First-principles data

C15b CaMgNi₄, (100) face, top layer a half-occupied layer of Ca, then 2 Ni / DFT-r2SCAN / outer atoms move out from slab middle (Ca): 0.15 Å
orthorhombic calcium silicon nitride, Li substitutional on Ca (Li(Ca)), site 8c at 0.24 0.51 0.57 / DFT-HSE06 (remark: further charges may be stable) / transition level above valence band (0/-1): 0.31 eV / transition level below conduction band (0/-1): 4.43 eV
alpha-copper niobate, (010) face, top layer a half-occupied layer of Cu, then O, O, Nb, O, O, Nb, O, O and Cu, from the bulk band edges / DFT-HSE06 / electron affinity: 4.38 eV
yttrium germanide (YGe₃) in Cmcm, neutral Ge vacancy defect (Vac(Ge)), site 4c at 0 0.81 0.25, Ge-rich / DFT-r2SCAN / unrelaxed formation energy: 1.68 eV